DFT results

L12 Fe3Pt (space group Pm-3m) (+2.4% biaxial strain in the (110) plane, other dimensions held) was studied in HSE06 hybrid DFT (remark: without LO-TO splitting), where its ω_max(Γ) equals 257 cm-1.

Within rVV10, α-AgGaO2 (under biaxial strain of -2% in the (0001) plane) is found to have a computed direct gap Eg,dir of 1.738 eV. Experiment gives unstrained AgGaO2 (β, cristobalite structure, Pna21) a band gap of 2.18 eV.

Ca3InO (space group Pm-3m) was studied in r2SCAN meta-GGA, where its D(E) averaged from about 0.4 eV below to about 0.4 eV above EF equals 0.507 states/eV per atom.

KRb2P (space group Fm-3m) was studied in HSE06 hybrid DFT, where its computed direct gap Eg,dir equals 1.372 eV and its hole effective mass (harmonic mean over directions) equals 1.164 m₀.

MgHgBeS3 (space group Imm2) (under biaxial strain of -1.5% in the (001) plane) was studied in DFT (PBEsol), where its minimum optical phonon frequency ω_min at the Γ point (imaginary modes negative) equals 33.88 cm-1.

Zn2STe (space group P3m1) (+1.2% biaxial strain in the (11-20) plane) was studied in Stillinger-Weber (force field), where its minimum optical phonon frequency ω_min at the Γ point (imaginary modes negative) equals 32.50 cm-1.

Within rSCAN, MgCu2GeSe4 (space group I-42m) (-1.5% uniaxial strain along [001]) is found to have a computed direct gap Eg,dir of 0.484 eV.

Cd7S4Se3 (space group Imm2) was studied in PET-MAD-S 1.6 (machine-learned potential), where its K0 equals 55 GPa.